{"formula": "ZnCr2PaO8", "sg": "No. 22", "xc": "HSE06", "highest Cr on-site moment magnitude within atom-centered spheres [μB]": 1.49}
{"formula": "K2AgCr2O8·2H2O", "sg": "P-1", "xc": "HSE06", "highest Ag on-site moment magnitude within atom-centered spheres [μB]": 0.55}
{"formula": "Sr4Mo3O10", "sg": "No. 71", "xc": "HSE06", "highest Mo on-site moment magnitude within atom-centered spheres [μB]": 0.99}
{"formula": "BaAg(SeO4)2", "sg": "No. 2", "xc": "HSE06", "highest Ag on-site moment magnitude within atom-centered spheres [μB]": 0.57}
{"formula": "Y2Co2O7", "sg": "No. 148", "xc": "HSE06", "highest Co on-site moment magnitude within atom-centered spheres [μB]": 1.08}
{"formula": "C18H12ClCu2N4O2", "sg": "No. 40", "xc": "HSE06", "highest Cu on-site moment magnitude within atom-centered spheres [μB]": 0.75}
{"formula": "Sr8MgMn6O20", "sg": "No. 1", "xc": "HSE06", "highest Mn on-site moment magnitude within atom-centered spheres [μB]": 3.27}
{"formula": "Sr2YFe2AlO7", "sg": "No. 46", "xc": "HSE06", "highest Fe on-site moment magnitude within atom-centered spheres [μB]": 3.30}
{"formula": "LiAg2CuCl6", "sg": "No. 1", "xc": "HSE06", "highest Cu on-site moment magnitude within atom-centered spheres [μB]": 0.66, "highest Ag on-site moment magnitude within atom-centered spheres [μB]": 0.37, "highest Cl on-site moment magnitude within atom-centered spheres [μB]": 0.14}
{"formula": "Ra2GdCu2CoO7", "sg": "No. 47", "xc": "HSE06", "highest Gd on-site moment magnitude within atom-centered spheres [μB]": 6.91, "highest Co on-site moment magnitude within atom-centered spheres [μB]": 1.69, "highest Cu on-site moment magnitude within atom-centered spheres [μB]": 0.67}
{"formula": "BaNdCo2O5", "sg": "No. 123", "xc": "HSE06", "remark": "4f moments left out", "highest Co on-site moment magnitude within atom-centered spheres [μB]": 2.23}
{"formula": "Rb2MnGeCl6", "sg": "No. 225", "xc": "HSE06", "highest Mn on-site moment magnitude within atom-centered spheres [μB]": 4.45}
{"formula": "Sr2YPtO6", "sg": "No. 225", "xc": "HSE06", "highest Pt on-site moment magnitude within atom-centered spheres [μB]": 0.36}
{"formula": "Rb2Cu3FeF12", "sg": "No. 12", "xc": "HSE06", "highest Fe on-site moment magnitude within atom-centered spheres [μB]": 4.07, "highest Cu on-site moment magnitude within atom-centered spheres [μB]": 1.07, "highest F on-site moment magnitude within atom-centered spheres [μB]": 0.14}
{"formula": "Mn3NpO6F2", "sg": "No. 12", "xc": "HSE06", "highest Mn on-site moment magnitude within atom-centered spheres [μB]": 4.23, "highest Np on-site moment magnitude within atom-centered spheres [μB]": 1.28, "highest F on-site moment magnitude within atom-centered spheres [μB]": 0.11}
{"formula": "LiBa2Cu3O6", "sg": "No. 69", "xc": "HSE06", "highest Cu on-site moment magnitude within atom-centered spheres [μB]": 0.66, "highest O on-site moment magnitude within atom-centered spheres [μB]": 0.20}
{"formula": "Sr3CuMnO6", "sg": "No. 15", "xc": "HSE06", "highest Mn on-site moment magnitude within atom-centered spheres [μB]": 2.65, "highest Cu on-site moment magnitude within atom-centered spheres [μB]": 0.70, "highest O on-site moment magnitude within atom-centered spheres [μB]": 0.10}
{"formula": "GaCrRuO6", "sg": "No. 102", "xc": "HSE06", "highest Cr on-site moment magnitude within atom-centered spheres [μB]": 1.74, "highest Ru on-site moment magnitude within atom-centered spheres [μB]": 1.60, "highest O on-site moment magnitude within atom-centered spheres [μB]": 0.13}
{"formula": "KPbMoF6", "sg": "No. 163", "xc": "HSE06", "highest Mo on-site moment magnitude within atom-centered spheres [μB]": 1.76}
{"formula": "TlSrCrF6", "sg": "No. 74", "xc": "HSE06", "highest Cr on-site moment magnitude within atom-centered spheres [μB]": 2.41}
{"formula": "AgMnBr5", "sg": "No. 1", "xc": "HSE06", "highest Mn on-site moment magnitude within atom-centered spheres [μB]": 3.92, "highest Ag on-site moment magnitude within atom-centered spheres [μB]": 0.29, "highest Br on-site moment magnitude within atom-centered spheres [μB]": 0.23}
{"formula": "TlMnBr4", "sg": "No. 2", "xc": "HSE06", "highest Mn on-site moment magnitude within atom-centered spheres [μB]": 3.98}
{"formula": "Cs2HgCoCl6", "sg": "Fm-3m", "xc": "HSE06", "highest Co on-site moment magnitude within atom-centered spheres [μB]": 2.67}
{"formula": "Zn3V4(PO4)6", "sg": "No. 2", "xc": "HSE06", "highest V on-site moment magnitude within atom-centered spheres [μB]": 1.51}
{"formula": "KNaCoO3", "sg": "No. 15", "xc": "HSE06", "highest Co on-site moment magnitude within atom-centered spheres [μB]": 2.17, "highest O on-site moment magnitude within atom-centered spheres [μB]": 0.36}
{"formula": "ordered Rb0.5K0.5O2", "sg": "No. 12", "xc": "HSE06", "highest O on-site moment magnitude within atom-centered spheres [μB]": 0.32}
{"formula": "Ba4BiP2", "sg": "No. 122", "xc": "HSE06", "highest Bi on-site moment magnitude within atom-centered spheres [μB]": 0.25, "highest P on-site moment magnitude within atom-centered spheres [μB]": 0.18}
{"formula": "TlZnRuF6", "sg": "No. 74", "xc": "HSE06", "highest Ru on-site moment magnitude within atom-centered spheres [μB]": 0.65}
{"formula": "CaLaMn2O6", "sg": "Pmn21", "xc": "HSE06", "highest Mn on-site moment magnitude within atom-centered spheres [μB]": 3.13, "measured": "La0.5Ca0.5MnO3 (alloy, Pnma): ordered moment = 2.02 μB (100 K, devitrified CE-type antiferromagnetic phase, same for Mn3+ and Mn4+, cooled in 7 T, warmed in 3 T, neutron diffraction)"}
{"formula": "K2NpO2Br4", "sg": "No. 12", "xc": "HSE06", "highest Np on-site moment magnitude within atom-centered spheres [μB]": 0.81}
{"formula": "MnSb2F8", "sg": "No. 12", "xc": "HSE06", "highest Mn on-site moment magnitude within atom-centered spheres [μB]": 4.27}
{"formula": "Cu3Nb(PO4)4", "sg": "Pm", "xc": "HSE06", "highest Cu on-site moment magnitude within atom-centered spheres [μB]": 0.75}